Simulation summary

The C-Ge pair (C(N)–Ge(Al)) in AlN (charge +1, spin 1/2, about Cs symmetry, nucleus: Al with 4 N at 1.88 to 1.93 Å, 4.81 Å from the atom with the most spin) was studied in DD-PBE0 on HSE06 geometries, where its quadrupole coupling constant CQ(²⁷Al) equals 4.69 MHz and its Voronoi spin population of the atom equals 0.005 electrons.